Relaxed structures from a DFT study of these cases, among others:
- the reaction SnI* + F* + HI(g) → SnI2* + HF(g) at a top Sn atom (originally bonded to 6 F) on SnF4(001)
- the reaction SnI2* + 2 F* → Sn vacancy + SnF2I2(g) at a top Sn atom (originally bonded to 6 F) on SnF4(001)
- the reaction Sn* + 4 F* → Sn vacancy + SnF4(g) at a top Sn atom (originally bonded to 6 F) on SnF4(001)
- the reaction Sn* + 4 F* + 2 HI(g) → Sn vacancy + SnF2I2(g) + 2 HF(g) at a top Sn atom (originally bonded to 6 F) on SnF4(001)
- the etch reaction SnF4(s) + 2 HI(g) → SnF2I2(g) + 2 HF(g) of bulk SnF4 (I4/mmm)
- the reaction SnI* + F* + SiI4(g) → SnI2* + SiFI3(g) at a top Sn atom (originally bonded to 6 F) on SnF4(001)
- the reaction Sn* + 4 F* + 2 SiI4(g) → Sn vacancy + SnF2I2(g) + 2 SiFI3(g) at a top Sn atom (originally bonded to 6 F) on SnF4(001)
- a top Sn atom (originally bonded to 6 F) carrying 1 I (the surface has 1 F fewer) on SnF4(001)

They can include metastable forms and reference structures, such as a clean host or a free molecule. Learned potentials proposed many of the starting structures, and made any amorphous part.

A slab (F118I2Sn30), relaxed in r2SCAN+rVV10 with the first 40 atoms held:
150
Lattice="12.8433 0 0 0.0001 12.8432 0 0 0 30" pbc="T T F"
F 6.421 -0.001 6
F 2.568 1.284 6
F 11.558 2.568 6
F 7.705 3.852 6
F 3.853 5.136 6
F 0 6.421 6
F 8.99 7.705 6
F 5.137 8.99 6
F 1.284 10.274 6
F 10.274 11.558 6
Sn 6.421 -0.001 7.871
F 4.495 0.642 7.851
F 10.916 0.641 7.852
Sn 2.568 1.284 7.872
F 0.641 1.926 7.852
F 7.064 1.926 7.851
Sn 11.558 2.568 7.872
F 3.21 3.21 7.852
F 9.632 3.211 7.852
Sn 7.705 3.852 7.872
F 5.779 4.495 7.852
F 12.201 4.494 7.852
Sn 3.852 5.137 7.872
F 1.926 5.779 7.852
F 8.348 5.779 7.852
Sn -0.001 6.421 7.871
F 4.495 7.063 7.851
F 10.916 7.063 7.852
Sn 8.99 7.705 7.872
F 0.642 8.347 7.852
F 7.063 8.348 7.852
Sn 5.137 8.989 7.872
F 3.21 9.632 7.852
F 9.633 9.632 7.852
Sn 1.284 10.274 7.872
F 5.779 10.916 7.852
F 12.201 10.916 7.852
Sn 10.274 11.558 7.872
F 1.927 12.2 7.852
F 8.348 12.2 7.852
F 12.842 0.007 9.818
F 2.575 1.278 9.761
F 11.55 2.571 9.762
F 1.291 3.841 9.806
F 7.706 3.856 9.762
F 3.861 5.127 9.761
F 10.252 5.139 9.791
F 6.443 6.406 9.781
F 12.838 6.415 9.761
F 2.555 7.703 9.782
F 8.989 7.707 9.762
F 5.14 8.988 9.763
F 11.565 8.998 9.801
F 1.285 10.28 9.761
F 7.695 10.293 9.816
F 3.867 11.568 9.817
F 10.268 11.571 9.76
F 6.421 12.841 9.76
F 8.967 1.296 9.882
F 5.16 2.552 9.878
F 4.476 7.021 11.636
Sn 12.84 0.003 11.709
F 10.915 0.636 11.713
F 0.643 1.924 11.717
F 3.203 3.185 11.698
F 9.602 3.232 11.738
Sn 1.289 3.849 11.697
F 5.822 4.48 11.731
F 12.203 4.478 11.669
Sn 10.283 5.142 11.678
F 1.924 5.775 11.684
Sn 6.416 6.422 11.668
F 10.923 7.071 11.669
Sn 2.564 7.702 11.672
F 0.641 8.346 11.684
F 7.076 8.345 11.674
Sn 11.559 8.997 11.692
F 3.196 9.631 11.668
F 9.656 9.7 11.665
Sn 7.712 10.279 11.705
F 12.198 10.923 11.703
F 5.789 10.95 11.747
Sn 3.847 11.556 11.706
F 1.927 12.216 11.7
F 4.533 0.622 11.77
Sn 8.991 1.292 11.773
F 7.052 1.893 11.812
Sn 5.137 2.565 11.769
F 8.345 5.772 11.759
F 8.308 12.221 11.764
F 9.1 7.905 13.545
F 5.081 8.906 13.5
F 1.285 3.842 13.587
F 3.826 5.055 13.635
F 10.354 5.152 13.561
F 0.012 6.4 13.626
F 6.35 6.443 13.552
F 2.564 7.692 13.562
F 11.592 9.007 13.581
F 1.287 10.28 13.634
F 7.712 10.278 13.591
F 3.822 11.538 13.593
F 12.831 12.836 13.599
F 2.582 1.246 13.717
F 9.07 1.287 13.656
F 5.062 2.583 13.654
F 11.555 2.567 13.669
F 10.217 11.58 13.756
F 7.656 3.617 13.888
F 6.597 0.303 14.317
F 8.354 5.908 15.054
F 5.691 10.813 15.315
Sn 9.024 7.76 15.432
F 7.088 8.388 15.416
Sn 5.118 8.89 15.39
Sn 3.838 5.076 15.525
F 1.946 5.811 15.548
Sn 0.006 6.405 15.515
F 4.483 6.986 15.455
F 10.904 6.983 15.532
F 0.589 8.346 15.515
F 3.196 9.55 15.522
Sn 1.283 10.244 15.522
F 10.765 0.707 15.625
Sn 2.551 1.238 15.606
F 0.603 1.83 15.567
Sn 11.562 2.58 15.557
F 3.158 3.175 15.629
F 9.779 3.532 15.648
F 12.358 4.445 15.593
F 5.782 4.518 15.62
F 12.241 10.999 15.57
Sn 10.284 11.573 15.643
F 1.965 12.145 15.615
Sn 7.793 4.088 15.723
F 9.831 9.597 15.665
F 4.453 0.599 15.791
F 8.292 11.842 15.9
Sn 6.339 12.583 16.111
F 8.911 7.661 17.299
F 5.16 8.806 17.267
I 7.409 1.977 17.439
F 11.564 2.543 17.435
F 7.948 4.99 17.397
F 3.829 5.122 17.402
F 0.003 6.45 17.389
F 1.302 10.191 17.397
F 2.449 1.28 17.482
F 10.439 11.616 17.515
I 5.763 11.666 18.544

A slab (F118I2Sn30), relaxed in r2SCAN+rVV10 with the first 40 atoms held:
150
Lattice="12.8433 0 0 0.0001 12.8432 0 0 0 30" pbc="T T F"
F 6.421 -0.001 6
F 2.568 1.284 6
F 11.558 2.568 6
F 7.705 3.852 6
F 3.853 5.136 6
F 0 6.421 6
F 8.99 7.705 6
F 5.137 8.99 6
F 1.284 10.274 6
F 10.274 11.558 6
Sn 6.421 -0.001 7.871
F 4.495 0.642 7.851
F 10.916 0.641 7.852
Sn 2.568 1.284 7.872
F 0.641 1.926 7.852
F 7.064 1.926 7.851
Sn 11.558 2.568 7.872
F 3.21 3.21 7.852
F 9.632 3.211 7.852
Sn 7.705 3.852 7.872
F 5.779 4.495 7.852
F 12.201 4.494 7.852
Sn 3.852 5.137 7.872
F 1.926 5.779 7.852
F 8.348 5.779 7.852
Sn -0.001 6.421 7.871
F 4.495 7.063 7.851
F 10.916 7.063 7.852
Sn 8.99 7.705 7.872
F 0.642 8.347 7.852
F 7.063 8.348 7.852
Sn 5.137 8.989 7.872
F 3.21 9.632 7.852
F 9.633 9.632 7.852
Sn 1.284 10.274 7.872
F 5.779 10.916 7.852
F 12.201 10.916 7.852
Sn 10.274 11.558 7.872
F 1.927 12.2 7.852
F 8.348 12.2 7.852
F 12.84 0.005 9.819
F 2.575 1.278 9.761
F 11.55 2.571 9.761
F 1.292 3.842 9.806
F 7.706 3.856 9.762
F 3.861 5.127 9.761
F 10.251 5.138 9.791
F 6.443 6.405 9.782
F 12.837 6.416 9.76
F 2.556 7.702 9.782
F 8.989 7.707 9.762
F 5.14 8.987 9.762
F 11.564 8.999 9.802
F 1.285 10.28 9.761
F 7.696 10.293 9.817
F 3.867 11.567 9.817
F 10.268 11.571 9.76
F 6.421 12.84 9.76
F 8.968 1.294 9.883
F 5.16 2.552 9.878
F 4.475 7.021 11.637
Sn 12.841 0.002 11.71
F 10.915 0.635 11.716
F 0.643 1.924 11.712
F 3.203 3.185 11.696
F 9.602 3.231 11.737
Sn 1.289 3.848 11.697
F 5.822 4.48 11.732
F 12.204 4.478 11.666
Sn 10.284 5.141 11.679
F 1.924 5.774 11.686
Sn 6.416 6.421 11.669
F 10.922 7.07 11.669
Sn 2.564 7.702 11.673
F 0.641 8.346 11.682
F 7.075 8.345 11.673
Sn 11.559 8.996 11.693
F 3.195 9.631 11.668
F 9.657 9.701 11.667
Sn 7.711 10.278 11.706
F 5.789 10.95 11.746
F 12.197 10.923 11.708
Sn 3.847 11.555 11.707
F 1.927 12.216 11.699
F 4.533 0.622 11.769
Sn 8.991 1.291 11.774
F 7.052 1.892 11.812
Sn 5.137 2.564 11.77
F 8.345 5.771 11.762
F 8.308 12.22 11.767
F 9.097 7.908 13.543
F 5.08 8.908 13.5
F 1.285 3.837 13.588
F 3.822 5.055 13.635
F 10.358 5.149 13.561
F 0.013 6.402 13.624
F 6.348 6.444 13.553
F 2.562 7.693 13.563
F 11.594 9.002 13.582
F 1.287 10.28 13.634
F 7.708 10.277 13.592
F 3.822 11.54 13.594
F 12.836 12.84 13.601
F 2.583 1.246 13.73
F 9.07 1.288 13.658
F 5.061 2.583 13.655
F 11.556 2.564 13.675
F 10.217 11.578 13.751
F 7.652 3.617 13.886
F 6.592 0.305 14.321
F 8.36 5.905 15.046
F 5.699 10.811 15.317
Sn 9.021 7.76 15.429
F 7.084 8.383 15.416
Sn 5.116 8.891 15.39
Sn 3.836 5.077 15.525
F 1.939 5.799 15.549
Sn 0.004 6.406 15.514
F 4.467 6.992 15.452
F 10.906 6.995 15.527
F 0.599 8.343 15.517
F 3.198 9.561 15.523
Sn 1.282 10.244 15.522
F 10.775 0.704 15.624
Sn 2.551 1.239 15.619
F 0.606 1.842 15.578
Sn 11.561 2.581 15.563
F 3.173 3.171 15.637
F 9.77 3.518 15.646
F 12.345 4.449 15.59
F 5.783 4.535 15.616
F 12.236 10.983 15.563
Sn 10.285 11.573 15.639
F 1.95 12.15 15.621
Sn 7.79 4.09 15.72
F 9.815 9.602 15.662
F 4.447 0.581 15.799
F 8.298 11.859 15.898
Sn 6.34 12.582 16.116
F 8.91 7.657 17.296
F 5.156 8.804 17.267
I 7.374 1.992 17.444
F 11.559 2.548 17.441
F 7.955 4.995 17.392
F 3.83 5.127 17.402
F 12.839 6.448 17.388
F 1.299 10.191 17.397
F 2.453 1.282 17.496
F 10.445 11.613 17.51
I 5.793 11.652 18.55

A slab (F118I2Sn30), relaxed in r2SCAN+rVV10 with the first 40 atoms held:
150
Lattice="12.8433 0 0 0.0001 12.8432 0 0 0 30" pbc="T T F"
F 6.421 -0.001 6
F 2.568 1.284 6
F 11.558 2.568 6
F 7.705 3.852 6
F 3.853 5.136 6
F 0 6.421 6
F 8.99 7.705 6
F 5.137 8.99 6
F 1.284 10.274 6
F 10.274 11.558 6
Sn 6.421 -0.001 7.871
F 4.495 0.642 7.851
F 10.916 0.641 7.852
Sn 2.568 1.284 7.872
F 0.641 1.926 7.852
F 7.064 1.926 7.851
Sn 11.558 2.568 7.872
F 3.21 3.21 7.852
F 9.632 3.211 7.852
Sn 7.705 3.852 7.872
F 5.779 4.495 7.852
F 12.201 4.494 7.852
Sn 3.852 5.137 7.872
F 1.926 5.779 7.852
F 8.348 5.779 7.852
Sn -0.001 6.421 7.871
F 4.495 7.063 7.851
F 10.916 7.063 7.852
Sn 8.99 7.705 7.872
F 0.642 8.347 7.852
F 7.063 8.348 7.852
Sn 5.137 8.989 7.872
F 3.21 9.632 7.852
F 9.633 9.632 7.852
Sn 1.284 10.274 7.872
F 5.779 10.916 7.852
F 12.201 10.916 7.852
Sn 10.274 11.558 7.872
F 1.927 12.2 7.852
F 8.348 12.2 7.852
F 10.26 5.136 9.746
F 6.433 6.406 9.745
F 6.419 0 9.761
F 2.573 1.274 9.762
F 11.557 2.566 9.761
F 1.318 3.83 9.819
F 7.711 3.856 9.763
F 3.857 5.14 9.761
F 12.832 6.417 9.761
F 2.538 7.717 9.812
F 8.989 7.71 9.759
F 5.142 8.993 9.761
F 11.584 8.997 9.803
F 1.288 10.281 9.762
F 7.688 10.319 9.801
F 3.872 11.566 9.842
F 10.266 11.553 9.762
F 12.82 12.842 9.841
F 8.982 1.262 9.871
F 5.14 2.552 9.873
F 12.216 4.491 11.639
Sn 10.287 5.128 11.632
Sn 6.412 6.425 11.632
F 4.489 7.085 11.646
F 7.073 8.345 11.649
F 0.651 1.919 11.725
F 3.218 3.2 11.748
F 9.642 3.21 11.678
Sn 1.294 3.846 11.71
F 5.788 4.501 11.686
F 1.914 5.777 11.699
F 8.377 5.851 11.708
F 10.886 7.068 11.678
Sn 2.561 7.704 11.703
F 0.628 8.34 11.73
Sn 11.557 8.991 11.693
F 3.225 9.623 11.723
F 9.623 9.605 11.653
Sn 7.701 10.281 11.689
F 12.193 10.911 11.741
Sn 3.847 11.561 11.731
F 1.919 12.205 11.702
Sn 12.841 12.841 11.731
F 4.537 0.633 11.785
F 10.902 0.608 11.75
Sn 8.991 1.287 11.762
F 7.061 1.901 11.77
Sn 5.144 2.571 11.766
F 5.78 10.924 11.775
F 8.302 12.216 11.79
F 10.403 5.115 13.51
F 6.343 6.513 13.507
F 1.264 3.866 13.596
F 7.779 3.983 13.577
F 2.561 7.668 13.585
F 11.446 8.932 13.577
F 7.787 10.125 13.56
F 3.774 11.557 13.608
F 0.004 12.825 13.618
F 2.637 1.294 13.747
F 8.991 1.346 13.651
F 11.57 2.494 13.679
F 5.204 2.628 13.652
F 3.848 5.144 13.689
F 1.263 10.228 13.732
F 10.17 11.49 13.713
F 12.78 6.446 13.788
F 5.212 9.119 13.943
F 6.368 12.628 14.179
F 8.562 6.322 14.701
Sn 7.932 4.406 15.427
F 9.854 3.629 15.528
F 5.945 4.96 15.537
F 9.495 9.377 15.501
F 12.146 10.885 15.544
F 10.892 0.558 15.641
Sn 2.638 1.289 15.639
F 0.658 1.876 15.617
Sn 11.576 2.508 15.566
F 3.225 3.262 15.612
Sn 3.899 5.205 15.577
Sn 1.264 10.258 15.624
Sn 10.188 11.442 15.598
F 1.953 12.193 15.617
F 12.369 4.412 15.65
F 1.956 5.849 15.669
Sn 12.83 6.393 15.672
F 4.435 7.142 15.655
F 0.433 8.371 15.703
F 2.996 9.246 15.727
F 4.588 0.824 15.825
F 10.814 6.968 15.848
Sn 5.101 9.09 15.83
F 8.392 12.304 15.817
F 6.8 10.313 15.95
F 6.969 7.872 16.014
F 4.558 11.111 15.998
Sn 6.239 12.306 16.042
Sn 8.916 7.586 16.24
F 8.459 5.697 16.992
I 7.278 2.424 17.108
F 11.447 2.497 17.438
F 3.989 5.072 17.448
F 2.512 1.318 17.512
F 12.833 6.349 17.546
F 1.178 10.376 17.494
F 10.251 11.201 17.456
F 5.034 8.913 17.699
F 9.184 8.184 17.994
I 6.28 12.287 18.698
